PET-OMat-S (machine-learned potential) run on B₄BiP₂Sb in P4̄m2, #115 finished: G_Hill = 93.50 GPa, E_VRH = 220.1 GPa, C11 = 250.7 GPa, C12 = 30.80 GPa, C13 = 59.87 GPa, C33 = 219.0 GPa
MACE-MPA-0 (machine-learned potential) run on AuBaPtZn₂ in I4mm, #107 finished: G_Hill = 18.38 GPa, E_VRH = 50.37 GPa, C11 = 96.33 GPa, C12 = 36.78 GPa, C13 = 59.26 GPa, C33 = 79.95 GPa
PET-OMat-S (machine-learned potential) run on Cl₂CsIn in C2/c, #15 (remark: doubtful: it relaxed to a cell whose proportions differ from the given one's by over 8%) finished: G_Hill = 3.21 GPa, E_VRH = 8.48 GPa, Poisson's ratio νH in the Hill approximation = 0.320, vL (polycrystal) = 1.933 km/s, vt (polycrystal) = 0.994 km/s, Debye temperature from elastic constants = 96.37 K
PET-OMAD-S (machine-learned potential) run on Ga₃LaSc₂ in P4/mmm, #123 finished: G_Hill = 28.33 GPa, E_VRH = 75.06 GPa, C11 = 79.03 GPa, C12 = 64.58 GPa, C13 = 66.03 GPa, C33 = 95.80 GPa
BEEF-vdW run on CdCu₂Se₃SnTe in Cm, #8 finished: G_Hill = 18.12 GPa, E_VRH = 47.95 GPa, Poisson's ratio νH in the Hill approximation = 0.323, vL (polycrystal) = 3.569 km/s, vt (polycrystal) = 1.824 km/s, Debye temperature from elastic constants = 201.4 K
PET-OMAD-S (machine-learned potential) run on GeO₈SiSn₂ in C2/m, #12 finished: G_Hill = 114.2 GPa, E_VRH = 292.0 GPa, Poisson's ratio νH in the Hill approximation = 0.279, vL (polycrystal) = 7.722 km/s, vt (polycrystal) = 4.279 km/s, Debye temperature from elastic constants = 651.3 K
PET-OMat-S (machine-learned potential) run on Ta₅V₃ in P4/mmm, #123 finished: G_Hill = 27.11 GPa, E_VRH = 77.34 GPa, C11 = 225.5 GPa, C12 = 150.1 GPa, C13 = 150.1 GPa, C33 = 229.5 GPa
PET-OMat-S (machine-learned potential) run on CrTa₂V₂W in P4mm, #99 finished: G_Hill = 37.70 GPa, E_VRH = 106.5 GPa, C11 = 300.5 GPa, C12 = 151.5 GPa, C13 = 156.5 GPa, C33 = 290.6 GPa
PET-OMat-S (machine-learned potential) run on In3Ga2Sb5 in R3m finished: G_Hill = 19.62 GPa, E_VRH = 50.19 GPa, C11 = 67.67 GPa, C12 = 25.66 GPa, C13 = 19.79 GPa, C33 = 75.31 GPa
SevenNet-l3i5 (machine-learned potential) run on Ag₂MnPbTe₄ in I4̄2m, #121 finished: G_Hill = 7.18 GPa, E_VRH = 20.04 GPa, C11 = 37.33 GPa, C12 = 27.56 GPa, C13 = 29.69 GPa, C33 = 42.38 GPa
PET-OMat-S (machine-learned potential) run on HgRb₂Se₄Si in I4̄2m, #121 finished: G_Hill = 6.77 GPa, E_VRH = 18.08 GPa, C11 = 29.67 GPa, C12 = 11.37 GPa, C13 = 6.37 GPa, C33 = 63.57 GPa
DFT (LDA) run on AlInO₃ in P6₃/mmc, #194 finished: G_Hill = 96.18 GPa, E_VRH = 250.8 GPa, C11 = 321.1 GPa, C12 = 167.8 GPa, C13 = 149.3 GPa
MACE-MPA-0 (machine-learned potential) run on CNb₂Sb MAX phase in P6₃/mmc, #194 finished: G_Hill = 78.16 GPa, E_VRH = 206.8 GPa, C11 = 276.3 GPa, C12 = 133.1 GPa, C13 = 157.0 GPa, C33 = 319.8 GPa
PET-OMat-S (machine-learned potential) run on B₂InMn₂ in Cmmm, #65 finished: G_Hill = 64.03 GPa, E_VRH = 168.6 GPa, maximum phonon frequency at Γ (simulation cell) = 882.3 cm-1, Poisson's ratio νH in the Hill approximation = 0.316, vL (polycrystal) = 5.552 km/s, vt (polycrystal) = 2.877 km/s
Stillinger-Weber (force field) run on Cd2Zn2Se3Te in Pm finished: G_Hill = 30.34 GPa, E_VRH = 77.94 GPa, Poisson's ratio νH in the Hill approximation = 0.284, vL (polycrystal) = 4.233 km/s, vt (polycrystal) = 2.324 km/s, Debye temperature from elastic constants = 258.4 K
MACE-MPA-0 (machine-learned potential) run on CdRhNiSn in F-43m finished: G_Hill = 22.23 GPa, E_VRH = 62.98 GPa, C11 = 134.7 GPa, C12 = 121.3 GPa, C44 = 46.71 GPa, Poisson's ratio νH in the Hill approximation = 0.416
DFT (PBEsol) run on BaCdO₂ in R3̄m, #166 (remark: doubtful: two programs disagree under PBEsol) finished: G_Hill = 15.82 GPa, E_VRH = 45.07 GPa, vt (polycrystal) = 1.486 km/s, Debye temperature from elastic constants = 198.1 K
PET-MAD-S 1.6 (machine-learned potential) run on ordered Ba₀.₅Ca₀.₅F₂ in Cmc2₁, #36 finished: G_Hill = 18.73 GPa, E_VRH = 49.42 GPa, Poisson's ratio νH in the Hill approximation = 0.319, vL (polycrystal) = 4.205 km/s, vt (polycrystal) = 2.167 km/s, Debye temperature from elastic constants = 277.8 K
DFT (LDA) run on ordered GeSe₀.₅Te₀.₅ in R3m, #160 finished: G_Hill = 17.23 GPa, E_VRH = 45.07 GPa, C11 = 84.19 GPa, C12 = 32.82 GPa, C13 = 22.94 GPa, C33 = 46.01 GPa
PET-OMat-S (machine-learned potential) run on Heusler InPd₂Ti finished: G_Hill = 19.51 GPa, E_VRH = 55.89 GPa, C11 = 139.6 GPa, C12 = 136.9 GPa, C44 = 58.86 GPa, Poisson's ratio νH in the Hill approximation = 0.432
MACE-MPA-0 (machine-learned potential) run on BaMg₃Se₄ in P6₃/mmc, #194 finished: G_Hill = 29.84 GPa, E_VRH = 75.41 GPa, C11 = 88.58 GPa, C12 = 37.67 GPa, C13 = 30.93 GPa, C33 = 102.2 GPa
PET-OMat-S (machine-learned potential) run on RhTa₅ in C2/m, #12 finished: G_Hill = 69.80 GPa, E_VRH = 188.2 GPa, Poisson's ratio νH in the Hill approximation = 0.348, vL (polycrystal) = 4.339 km/s, vt (polycrystal) = 2.092 km/s, Debye temperature from elastic constants = 269.8 K
MACE-MPA-0+D3(BJ) (machine-learned potential) run on Ca₆SSe₄ in C2, #5 finished: G_Hill = 30.42 GPa, E_VRH = 74.87 GPa, maximum phonon frequency at Γ (simulation cell) = 215.8 cm-1, energy relative to the composition-weighted average of Ca₆S₅ and Ca₆Se₅ in their C2/m forms = 9.579 meV atom⁻¹, Poisson's ratio νH in the Hill approximation = 0.231, vL (polycrystal) = 5.096 km/s
SevenNet-0 (machine-learned potential) run on Pd5PtSn2 in I4/mmm finished: G_Hill = 36.11 GPa, E_VRH = 100.4 GPa, maximum phonon frequency at Γ (simulation cell) = 175.5 cm-1, energy relative to the composition-weighted average of Pt₃Sn and Pd₃Sn in their Pm3̄m forms = -8.354 meV atom⁻¹, Poisson's ratio νH in the Hill approximation = 0.390, vL (polycrystal) = 4.077 km/s